Computed values

[rVV10] K₃RbAuBr₂Cl (space group #6) (remark: doubtful: it includes the strain energy of another functional's geometry): ΔHf = -1.60 eV/atom
[PBEsol] Ta3VW4 (space group P4/mmm), (110) surface, 11.2 Å film: workfunction = 4.83 eV
[r2SCAN] IrPt₂Zn (space group #65), neutral zinc on the platinum site (Zn_Pt), 32-atom supercell: average outward displacement of the defect's nearest neighbors = -0.012 Å, maximum change in position of a host atom = 0.116 Å
[HISS] AgHg₂AlS₄ (space group #121), (100) surface, 8.6 Å thin film: E_vac − E_CBM = 4.40 eV
[r2SCAN+SOC] Pt₅Zn₄Ga (space group #123): near-Fermi-level density of states (DOS, window half-width ≈ 0.2 eV) = 0.225 states/eV per atom
[LDA] SnGe₅ (space group #186): calculated energy of the lowest unoccupied state relative to the highest occupied state = 0.000 eV
[r2SCAN] zinc gallate (space group #141), silver substitutional on gallium (Ag_Ga), site fraction 1/8: total spin magnetic moment of the cell = 2 μ_B, largest atomic spin magnetic moment = 0.734 μ_B
[TASK] beryllium oxide (space group #176), (0001) surface, 6.9 Å thin film: E_vac − E_VBM = 7.68 eV
[MGGAC] Cs2SnPbSe6 (space group P1): mh* (harmonic average over directions) = 1.918 m0
[PET-MAD-S 1.6 (machine-learned potential)] GaPt₃Ag₁₂ (space group #229): aggregate shear-wave velocity VS = 1.625 km s⁻¹, elastic-constant Debye temperature TD = 212.7 K
[r2SCAN] ordered Ta₀.₂₅Nb₀.₇₅Pt₂ (space group #71): ΔHf = -0.76 eV/atom
[HSE06] ordered Mg₀.₂₅Cd₀.₂₅Zn₀.₅O (space group #82): calculated maximum bandgap in the neighbourhood of the Fermi energy = 2.475 eV, calculated energy of the lowest unoccupied state relative to the highest occupied state = 2.475 eV
[r2SCAN] Fe₃Co₃Ni (space group #160): V/N = 11.3 A^3/atom
[PET-OMat-S (machine-learned potential)] dichromium boride (space group #70): ΔHf = -0.38 eV/atom
[r2SCAN+SOC] ScTi₂PtN (space group #140), (100) surface, 8.5 Å thin film: calculated E_gap = 0.00 eV
[r2SCAN+SOC] CaTa₂Ru₃ (space group #123): V/N = 17.2 A^3/atom
[r2SCAN+rVV10] cobalt carbodiimide (space group #194), neutral nitrogen on the carbon site (N_C), 32-atom supercell: near-Fermi-level density of states (DOS, window half-width ≈ 0.4 eV) = 0.318 states/eV per atom
[HSE06+D3(BJ)] Sc₂BiSbSe₆ (space group #8) (remark: doubtful: it includes the strain energy of another functional's geometry): mixing energy relative to ScBiSe₃ and ScSbSe₃ in the R3m structure = -1.329 meV per atom
[PBEsol] Li2In2SiS6 (space group Cc), neutral S vacancy (site 6 of 6), 44-atom cell, from the pure elements: E_form = 2.09 eV
[EV93] Cd₃Se₂Te (space group #44), (010) surface, 6.6 Å thin film: E_vac − E_VBM = 4.97 eV
[PBEsol] URh₂Ge₂ (space group #67), tin substitutional on germanium (Sn_Ge) (5-fold site), site fraction 1/12 (remark: not the ground state): near-Fermi-level density of states (DOS, window half-width ≈ 0.4 eV) = 1.682 states/eV per atom, spin polarization near the Fermi level = 61.88 %, total spin magnetic moment of the cell = 11.98 μ_B, largest atomic spin magnetic moment = 1.982 μ_B
[HSE06] ZrVO₄ (space group #12), neutral oxygen monovacancy (v_O) (site 1 of 4), 36-atom supercell, referenced to the pure elements: E_form = 4.98 eV
[r2SCAN-L] SrAg₂BiF₈ (space group #2), neutral fluorine monovacancy (V_F) (next to 1 Ag), 36-atom supercell: near-Fermi-level density of states (DOS, window half-width ≈ 0.4 eV) = 0.529 states/eV per atom
[HSE06] Rh₈Cu (space group #139), (110) surface, 22.6 Å thin film: near-Fermi-level density of states (DOS, window half-width ≈ 0.2 eV) = 1.055 states/eV per atom
[r2SCAN+D4+SOC] ordered Cd₀.₇₅Zn₀.₂₅S₀.₅Te₀.₅ (space group #25), phosphorus substitutional on tellurium (P_Te) (next to 2 Cd and 2 Zn), site fraction 1/8 (remark: doubtful: it includes the strain energy of another functional's geometry): substitution energy E_sub = 1.27 eV
[PBEsol] LiCa2AgCl6 (space group R3), neutral Ca vacancy (site 2 of 2), 30-atom cell: average outward displacement of the defect's nearest neighbors = -0.032 Å, maximum change in position of a host atom = 1.638 Å
[HSE06] FeIr2Pd (space group R-3m), (11-20) surface, 6.7 Å film: magnetization M = 1.11 μB/atom
[optB88-vdW] Ta₄MoSSe₉ (space group #8), arsenic substitutional on selenium (As_Se) (site 9 of 9), site fraction 1/27 (remark: doubtful: it includes the strain energy of another functional's geometry): substitution energy E_sub = 1.43 eV
[PBEsol+D3] gray As (space group R-3m), Si substituting for As, 1 in 54 (remark: doubtful: it includes the strain energy of another functional's geometry): substitution energy E_sub = -0.18 eV
[SOGGA11] rubidium potassium calcium antimonide RbKCa2Sb2 (space group P4mm), neutral rubidium on the potassium site, 24-site supercell, all Δμ = 0 relative to the elemental phases: E_form = 0.03 eV
[r2SCAN] Zr₄InTe₈ (space group #166), neutral zirconium monovacancy (V_Zr) (site 1 of 2), 26-atom supercell: average outward displacement of the defect's nearest neighbors = -0.128 Å, maximum change in position of a host atom = 0.739 Å
[HSE06+D3(BJ)] HfSnS₄ (space group #12): calculated maximum bandgap in the neighbourhood of the Fermi energy = 1.035 eV, calculated energy of the lowest unoccupied state relative to the highest occupied state = 1.035 eV